Simulation summary

Within HSE06 hybrid DFT, defect complex of Mg_Ga and H near the interface of amorphous HfO2 on amorphous InGaZnO4 (a-InGaZnO4 side of interface 1, d = 3.1 Å) (remark: one site in one model; its depth differs with its charge; not checked against measurements) is found to have an EB, positive when bound, relative to interstitial H 5.8 Å deep in amorphous InGaZnO4, EF = E_VBM of amorphous InGaZnO4 of 0.27 eV and an E_bind (> 0 if bound) relative to interstitial H 5.8 Å into amorphous InGaZnO4, EF at mid-gap (a-InGaZnO4) of 0.27 eV.